{"formula": "orthorhombic ScGeSbTe4", "sg": "No. 22", "case": "I-4m2-type ordering", "xc": "PET-OMat-S (machine-learned potential)", "ΔE vs. F222 order [meV per atom]": 41.72}